Calculated properties

With AFQMC, we obtain for AlPTe3Se (P1) an atomisation energy per atom of 2.998 eV/atom.
Calculations on KTlI2 (R3m) with PBEsol yield an effective mass of electrons of 0.34 m_0.
With r2SCAN, we obtain for Ti3RuZnCd (I4/mmm) a computed energy band gap of 0.00 eV.
With HSE06, we obtain for Ra2MgF6 (I4/mmm) (same cell size and shape as Ba2MgF6) a computed min. direct gap of 8.846 eV.
Calculations on AgMg2GaTe4 (I-42m) with evGW0@PBEsol yield a computed min. direct gap of 2.257 eV.
With r2SCAN+rVV10, we obtain for BaZrAsPO8 (Cm) (remark: doubtful: it includes the strain energy of another functional's geometry) an alloy formation enthalpy from the C2/m parent compounds BaZrAs2O8 and BaZrP2O8 of 3.530 meV per atom.
With r2SCAN, we obtain for RhSn (P63/mmc) a ρ_calc of 9.665 g/cm³, a mean nearest-neighbour (NN) spacing of 2.677 Å, an a of 3.913 Å, a c-axis lattice parameter of 5.742 Å and an avg. NN distance at the Rh site (8 neighbors) of 2.725 Å.
With PBEsol+D3(BJ), we obtain for Cd6S4TeSe (Cm) (remark: doubtful: it includes the strain energy of another functional's geometry) an alloy formation enthalpy from the Cmc21 parent compounds Cd3S2Se and Cd3S2Te of 2.490 meV per atom.
With r2SCAN+rVV10, we obtain for In3Al2P4Sb (R3m) (+3% biaxial strain in the (0001) plane) an atomic volume of 26.1 A^3/atom.
Calculations on WZn2Ag (P4/mmm) with PBEsol (remark: without LO-TO splitting) yield a highest Γ-point phonon frequency of 214 1/cm.
With LDA (VWN), we obtain for KNa2As (Immm) a computed energy band gap of 0.39 eV.
Calculations on La2PtCuC (P4/mmm) with r2SCAN+rVV10 yield a formation energy from the elements of -0.39 eV/atom.